formula & symmetry & system & method & calculated band gap (+) or band overlap (−) with spin–orbit coupling [eV] \\
\hline
KSn & #142 & temperature: 600, doping: 19 & r2SCAN's bands with HSE06's correction to the gap (with spin-orbit coupling) & 1.19 \\
Ag$_3$P$_2$Rb$_3$ & #166 & temperature: 600, doping: 19 & r2SCAN's bands with HSE06's correction to the gap (with spin-orbit coupling) & 1.97 \\
As$_2$BaGa$_2$ & #10 & temperature: 600, doping: 19 & DFT-r2SCAN & 0.25 \\
Bi$_3$Mo$_2$O$_{12}$Sb & #1 & temperature: 900, doping: 19 & r2SCAN's bands with HSE06's correction to the gap (with spin-orbit coupling) & 2.82 \\
RbSn & I41/acd & temperature: 600, doping: 19 & r2SCAN's bands with HSE06's correction to the gap (with spin-orbit coupling) & 1.23 \\